Relaxed structures from a DFT study of the gas-phase ligand exchange CoCl2 + AlI3 → CoClI + AlClI2

They can include metastable forms and fragments. Learned potentials proposed many of the starting structures.

The products' complex (1 Al, 2 Cl, 1 Co and 3 I atoms, quartet), relaxed in ωB97X-D3(BJ):
7
pbc="F F F"
Co -1.44 0.038 0.155
Cl -0.1 0.767 -1.774
Cl 0.104 -1.854 0.125
Al 1.256 -0.032 -0.248
I 3.632 -0.16 -0.687
I 0.348 1.344 1.691
I -3.8 -0.102 0.737

An intermediate (1 Al, 2 Cl, 1 Co and 3 I atoms, quartet), relaxed in ωB97X-D3(BJ):
7
pbc="F F F"
Co 1.421 0.355 0.272
Cl -0.402 -0.099 1.838
Cl 3.429 0.851 0.779
Al -1.218 -0.3 -0.189
I 0.619 -1.825 -1.093
I -3.543 -0.888 -0.515
I -0.306 1.907 -1.093
